NiIn2Te4 (I-4), I substituting for Te, 1 in 20 / r2SCAN / density of electronic states g(E) within roughly 0.4 eV on either side of the Fermi level: 0.301 states/eV per atom / spin polarization near E_F: -81.93 % / net μ_spin per cell: 9 Bohr magnetons / largest on-site spin moment: 1.218 Bohr magnetons
ordered Sn0.0625Ge0.9375 (Cm, no. 8), neutral lithium at an interstitial site, 48-site supercell, μ_Sn at the Sn-rich limit / r2SCAN / formation enthalpy: 0.15 eV